Crystal; Symmetry; Case; Theory; Remark; Result
polar orthorhombic (Pca21) HfO2 with Al on 6.25% of the cation sites and compensating vacancies on 1.56% of the O sites; -; stress-free, one quasi-random Hf30Al2O63 cell, single domain, axis 1 the long one and 3 along the polarization as counted from fluorite; DFT-PBEsol; not checked against measurements; "piezoelectric coefficient d33 -2.3 pm/V; piezoelectric coefficient d31 -5.8 pm/V; piezoelectric coefficient d32 -1.9 pm/V; piezoelectric coefficient d15 -8.3 pm/V; piezoelectric coefficient d24 12.7 pm/V; effective d33,f of a film clamped by its substrate, along c -4.29 pm/V"
SiBrCl3(ads) → SiBrCl2(ads) + Cl(ads) on Si-terminated Mo5Si3(110); -; -; rev-vdW-DF2; this method missed its lab check; "reaction barrier measured from the adsorbed reactant 0.50 eV; Ea,app (from the gas-phase reactant) 0.07 eV"
hydroxylated monoclinic HfO2(001), with 7.6 bridging OH per nm²; -; "C atom (in C5H7O2; bonded to H and 2 C) of reacted acetylacetone (enol) (split into C5H7O2 (on Hf) and H (on O)), coverage 0.95 per nm²"; r2SCAN ΔSCF on r2SCAN+rVV10 geometries; "not checked against measurements; other products may be lower"; "C 1s core-level shift with respect to the C bound to H and 2 C atoms in gaseous Hacac -1.08 eV; initial-state part of the C 1s shift (relative to C bonded to H and 2 C in gaseous Hacac) 0.09 eV; final-state (screening) part of the C 1s shift (relative to C bonded to H and 2 C in gaseous Hacac) -1.17 eV"
the gas-phase reaction Al(CH3CH(CH2)CH3)2Br → AlH(CH3CH(CH2)CH3)Br + CH3C(CH2)CH3; -; -; r2SCAN-D4//PBE0-D3(BJ); "the same calculation in ωB97M-V missed its lab check on main-group barriers; the saddle lies below the separated products"; single-step activation enthalpy at 298 K 90.7 kJ/mol
AlH2(CH3) adsorbed on Al-terminated RuAl(100); -; -; rev-vdW-DF2; -; "minimum Al-Al bond length between adsorbate and surface 2.60 angstrom; closest Al(ads)–Ru(surf) contact 2.63 angstrom; closest H(ads)–Al(surf) contact 1.78 angstrom; Al–C bond distance in the adsorbate 1.98 angstrom; C–H bond distance in the adsorbate 1.10 angstrom; Al–H bond distance in the adsorbate 1.75 angstrom"
gas-phase reaction TaF4(NEtMe) → TaF4(NHMe) + C2H4; -; -; PBE0-D3(BJ); -; "modulus of the imaginary harmonic frequency of the transition structure 1388 cm^-1; transition-state C-H bond length (bond being broken) 1.257 angstrom; transition-state N-C bond length (bond being broken) 2.346 angstrom; transition-state N-H bond length (bond being formed) 1.618 angstrom"
clean TiN(100); -; "C atom (in C5H5; bonded to H and 2 C, and to Ti of the surface; one of 2 alike) of the adsorbed product of the step RuCp2 → Ru(C5H5)* + C5H5*, adsorption density 0.86 nm⁻²"; r2SCAN ΔSCF on r2SCAN+rVV10 geometries; "its lab check passed, but had no case like this; the product may have lower forms"; binding energy of the C 1s photoemission line (zero at the Fermi level, calibrated using one measured line) 284.42 eV
ZrSiO4; I41/amd; Zr vacancy, charge -2, atom: Zr with 7 O at 1.96 to 2.24 Å, 3.6 Å from the defect; HSE06 ΔSCF on r2SCAN geometries; such values missed their lab check, which had only other elements; ΔBE(Zr 3d) vs. defect-free bulk -0.70 eV